Simulation summary

formula	space group	system	theory	binding energy from the Fermi level [eV]	binding energy shift [eV]	initial state part of the shift [eV]	screening part of the shift [eV]
Sr5V3O12(O2)	P63/m	V 2p core level, reference: vanadium, in space group 229	DFT (r2SCAN)	514.94	2.84	1.18	1.66
hexagonal Ru3Mo	P6_3/mmc, hexagonal	XPS Ru 3d signal, reference: ruthenium, in space group 194	DFT (r2SCAN)	279.58	-0.42	-0.47	0.05
L10 RhTi	-	XPS Rh 3d signal, reference: rhodium, in space group 225	DFT (r2SCAN)	307.47	0.27	0.13	0.14
δ-niobium nitride	-	XPS N 1s signal, reference: TiN, in space group 225	DFT (r2SCAN)	397.72	0.55	0.78	-0.23